When Ni3PdGeSi3 [Pm] (uniaxial strain ∥ [010]: +2%, transverse dimensions constant) is calculated with PBE, the D(E) averaged from about 0.2 eV below to about 0.2 eV above EF is 0.337 states/eV per atom, the energy difference ΔE with respect to the unstrained lattice is 2.704 meV per atom and the applied uniaxial stress (σ > 0 for tension) is 3.286 GPa. We ran PET-OMat-S (machine-learned potential) on Si5C3 [Cm] (biaxially strained by -2.4% in the (001) plane, cell otherwise fixed) and found that its energy difference ΔE with respect to the unstrained lattice is 16.48 meV per atom and its mean in-plane stress (negative in compression) is -8.865 GPa. When ordered InP0.75As0.25 [Cm] is calculated with PET-OMat-S (machine-learned potential) (remark: without LO-TO splitting), the highest Γ-point phonon frequency is 311 cm-1. We ran PET-OMAD-S (machine-learned potential) on Ni2FeO4 [Fd-3m] (biaxially strained by +1.6% in the (001) plane, cell otherwise fixed) and found that its energy difference ΔE with respect to the unstrained lattice is 6.544 meV per atom and its mean in-plane stress (negative in compression) is 7.034 GPa.